First-principles data

Compound	Symmetry	Case	Theory	Remark	Magnetization M [μB per atom]
tetragonal Ti5Mn4Fe	P4/mmm, tetragonal	-	DFT (r2SCAN)	doubtful	0.37
monoclinic NaOsOCl4	C2/m, monoclinic	atomically thin sheet, 1-layer-thick film	optB88-vdW	doubtful	0.05
(001) tetragonal UMn4P2 surface	P42/mnm, tetragonal	3.6-Å-thick slab	DFT-LDA	-	0.18
(11-20) rhombohedral Co4ZnGa3 surface	R-3m, rhombohedral	4.0-Å-thick slab	HISS	doubtful: the cells may be in different spin or electronic states, so their differences needn't come from the stated change	0.94
FeRh2Ge	-	slab model of the (100) surface, ~8 Å thick, indexed on the ordered crystal's axes, outermost Fe replaced by Co	DFT (r2SCAN)	-	0.90
trigonal CdMn2Br6	P-31m, trigonal	atomically thin sheet, 2 layers thick	HISS	-	1.11
monoclinic Ni8Cu3	C2/m, monoclinic	-	DFT (r2SCAN)	-	0.43
Co3NiCu3	Imm2	-	DFT (PBEsol)	-	0.76